Simulation summary

hybrid DFT (HSE06) gives a V_O+2H complex in a-InGaZnO (In:Ga:Zn = 1:1:2) (electron chemical potential at the CBM, 8 sampled sites that can bind excess electrons) (remark: a learned potential made the glass; not checked against measurements) a share of sites whose stable charge is +2 of 88 % and a share of sites whose stable charge is 0 of 12 %.

a collision-limit estimate on ωB97M(2)//PBE0-D3(BJ) predicts that the gas-phase reaction [Al(SiH3)3]2 → 2 Al(SiH3)3 (remark: not checked against measurements) has a log10 of an upper bound on the high-pressure rate constant in s⁻¹ (200 °C) of 10.1 and a log10 of an upper bound on the high-pressure rate constant in s⁻¹ (300 °C) of 12.1.

r²SCAN with HSE06 band edges predicts that boron at the oxygen position (B_O) in rhombohedral YOF (optimal growth conditions for doping, B at -0.95 eV and O at -6.61 eV on a chemical-potential scale where the pure elements are 0) (remark: not checked against measurements) has a formation energy with Fermi level at valence band top (charge +3) of -7.79 eV, a formation energy with Fermi level at valence band top (charge +2) of -3.63 eV, a formation energy with Fermi level at valence band top (charge +1) of 0.45 eV, a formation energy with Fermi level at valence band top (charge 0) of 5.10 eV, a formation energy with Fermi level at valence band top (charge -1) of 9.46 eV and a formation energy with Fermi level at valence band top (charge -2) of 14.49 eV.

TASK on r²SCAN geometries predicts that Si3Ge (P-4m2) with Al on 4.17% of the Si sites (1.5×10²¹ cm⁻³) (ordered alloy, periodic array of neutral dopants, site beside 2 Si and 2 Ge, at the undoped r2SCAN lattice, site symmetry mm2, no spin-orbit coupling) (remark: not checked against measurements; another form is close in energy, and other methods may prefer it) has a band velocity relative to the undoped band's (corrected for the array's band folding, at the Fermi surface) of 0.98, a spectral weight kept by the unfolded band (at the Fermi surface) of 81 %, a share of the band on Al (at the Fermi surface) of 5.1 % and a share of the band on the replaced atom before doping (at the Fermi surface) of 2.8 %.

RPBE//r²SCAN+rVV10 predicts that the etch step SF6(g) → 3 F (each on 1 Si) + SF3 (on 1 Si) (SF6 breaking its S-F bond) on bare Si(100), with buckled dimers (p(2×2)) (1.18 nm² cell) (remark: not checked against measurements) has an activation barrier (from the adsorbed state) of 0.34 eV, a transition-state energy (relative to the separated reactants) of 0.48 eV, a reverse barrier of 8.33 eV and an overall barrier (largest rise from any state to a later one) of 0.48 eV.

rev-vdW-DF2 gives Ru(cyclo[CH2CHCHCHCHCH])(cymene) adsorbed on Ru(10-15) (cymene: p-cymene) (remark: this method missed its lab check) a formation energy (against Ru(s), CH4(g) and H2(g)) of 10.28 eV.

DFT (r2SCAN) gives an O atom (neighbours Ga at 1.94 Å (which has 4 O), Zn at 1.98 Å (5 O), In at 2.16 Å (6 O), In at 2.17 Å (6 O); 2.43 Å from the defect) at interstitial H (charge -1; as H on metal; nearest metals Ga at 1.6 Å, Zn at 1.8 Å, Ga at 2.9 Å, In at 3.0 Å and Ga at 3.2 Å) in amorphous InGaZnO4 (a-InGaZnO4) (remark: such values missed their lab check; a learned potential made the glass; usually not the lowest form at this charge) a quadrupole coupling C_Q of ¹⁷O of 2.42 MHz and a field-gradient asymmetry η of 0.68.

B2GP-PLYP-D3(BJ)//ωB97X-D3(BJ) predicts that the gas-phase dissociative electron attachment e⁻ + HfCl2(OH)2 → HfCl(OH)2 + Cl⁻ (remark: not checked against measurements) has a thermochemical threshold energy at 0 K of 1.83 eV.

r²SCAN+rVV10 predicts that the band of the rock of CH3 bonded to N (the 2nd highest in wavenumber of 3 such; 3 modes per cell) at the reacting site after the step O-H* + Hf(NMe2)4 → O-Hf(NMe2)3* + HNMe2 on (OH + H)/Ge(100)-(2×1) with one pair on every dimer and all pairs oriented alike along the row (cell covering 1.3 square nanometres) (remark: the product may have lower forms) has a harmonic wavenumber (intensity-weighted mean) of 1156 cm-1 and a harmonic wavenumber with D in place of H of 927 cm-1.

hybrid DFT (HSE06) predicts that interstitial carbon (C_i) in monoclinic ZrO2 [P21/c] (charge +3, spin 1/2, about C1 symmetry, nucleus: Zr with 7 O at 2.03 to 2.25 Å and 1 C at 2.65 Å, 2.65 Å from the atom with the most spin) (remark: this charge is never the stable one; the isotropic part is numerically unsure by about 3 MHz; the isotropic part lacks core polarization) has an isotropic ⁹¹Zr hyperfine coupling a of -9.80 MHz.

DFT (r2SCAN) gives interstitial gold (Au_i) in Ti5Si3 [P63/mcm] (remark: not checked against measurements; it pushes an atom of Si off its site) a solution energy (against bulk Au) of 1.35 eV.

DFT (r2SCAN) gives an O atom (bonded to 2 In and 1 Zn; 3.90 Å from the defect) at interstitial H (charge -1; as a hydroxyl; nearest metals In at 2.5 Å, Zn at 2.6 Å, In at 2.7 Å, In at 2.9 Å and In at 2.9 Å) in amorphous In-Zn oxide (In:Zn = 2:1) (remark: not checked against measurements; a learned potential made the glass; it may ionize in a larger cell; metals trap two of the electrons, and in HSE06 such forms are almost never as stable as charge +1; includes a lasting rearrangement of the glass; without the cell's charged background, about 0.2 eV higher per unit of positive charge; with the core hole its sign may differ) an initial-state O 1s binding-energy shift (relative to its element's mean in the defect-free film) of 0.03 eV and an initial-state O 1s binding-energy shift (relative to the same atom without the defect) of -0.03 eV.